Simulation summary

Task: estimate the HISS result for C_i point defect near the interface of a-HfO2 on a-In3GaZn2O8 (0.9 Å into the amorphous In3GaZn2O8 from interface 2, bonded to 3 O at charge +4, bonded to 1 In + 2 O at charge +2) (remark: one site in one model; one charge is only metastable; includes a wider rearrangement of the stack; not converged with the cell's size; its depth differs with its charge; the same calculation in HSE06 missed its lab check).
Answer: (+4/+3) charge transition level above the VBM of amorphous In3GaZn2O8 4.89 eV

Q: What does HISS give for N on O's site near the interface of amorphous Al2O3 on amorphous In3GaZn2O8 (0.1 Å into the amorphous In3GaZn2O8 from interface 1, at a site bonded to 1 Al + 1 Ga + 1 In) (remark: one site in one model; a metastable level in HSE06; not converged with the cell's size; the same calculation in HSE06 missed its lab check)?
A: The (+1/0) charge transition level above the VBM of amorphous In3GaZn2O8 is 1.91 eV.